When the reaction SnH3* → SnH* + H2(g) (elimination from an adsorbed fragment; the group's H leaves with one of its own H atoms) at the two atoms of one dimer (Ge-SnH3 and Ge-H) on hydrogen-passivated (2×1) reconstruction of the silicon (001) surface, outside the reaction site (in-plane supercell area 2.36 nm²) is calculated with transition-state theory on r2SCAN+rVV10 (remark: not checked against measurements; a higher saddle may lie on the way; the surface rearranged as it relaxed), the log10 of the rate constant in s⁻¹ at 400 °C is 3.2, the log10 of the rate constant in s⁻¹ at 600 °C is 5.4, the log10 of the rate constant in s⁻¹ at 800 °C is 6.7 and the log10 of the rate constant in s⁻¹ at 1000 °C is 7.7.
We ran transition-state theory on HSE06-D3(BJ)//r2SCAN+rVV10 on the reaction N-H* + Si2Cl6 → N-Si(SiCl3)Cl2* + HCl (first ligand exchange; SiCl3 = trichlorosilyl) on Si(100)-2×1 surface with one NH₂ and one H per dimer and all NH₂ groups aligned on one side of the row (A_cell = 1.18 nm²) (remark: r2SCAN+rVV10 missed its lab check on barriers; the products lie above the transition state) and found that its base-10 log of the elementary-step rate constant, in s⁻¹, from the adsorbed initial state at 400 °C is 11.3.
We ran transition-state theory on HSE06-D3(BJ)//r2SCAN+rVV10 on the etch step (*O)3SiH + HF(g) + H2O(g) → (*O)3SiF + H2(g) + H2O(g) (HF replacing H, with H2O as the proton's relay) on α-cristobalite SiO2(101) with 4.9 Si-H per nm² (A_cell = 1.63 nm²) (remark: r2SCAN+rVV10 missed its lab check on barriers) and found that its log base 10 of the per-second reaction rate constant of the adsorbed species at 25 °C is -10.1, its log base 10 of the per-second reaction rate constant of the adsorbed species at 250 °C is -1.1 and its log base 10 of the per-second reaction rate constant of the adsorbed species at 600 °C is 3.6.
We ran transition-state theory on r2SCAN+rVV10 on the reaction SiCl3CH3(g) → SiCl2CH3* + Cl* (dissociative adsorption) at two neighbouring atoms of a step's edge (bare Si and bare Si) on 4H-SiC(0001̄) with bilayer-height steps and H termination away from the reaction site (in-plane supercell area 2.62 nm²) (remark: this method missed its lab check on barriers; a barrierless path may exist; a higher saddle may lie on the way; a spin crossing wasn't calculated; a structure isn't fully relaxed) and found that its log10[k(1100 °C)/s⁻¹], starting from the adsorbed state is 10.9.
When the reaction SiH2* → SiH* + H* (decomposition of an adsorbed fragment; the group's H moves to a surface Ge atom that is two bonds from its site) bridging the two atoms of one dimer (Ge and Ge) on otherwise clean Ge(001)-2×1, strained by −3.0% in its plane (2.41 nm² cell) is calculated with transition-state theory on r2SCAN+rVV10 (remark: this method missed its lab check on barriers; the surface rearranged as it relaxed), the log10 of the rate constant in s⁻¹ at 300 °C is 1.3, the log10 of the rate constant in s⁻¹ at 400 °C is 3.0 and the log10 of the rate constant in s⁻¹ at 500 °C is 4.3.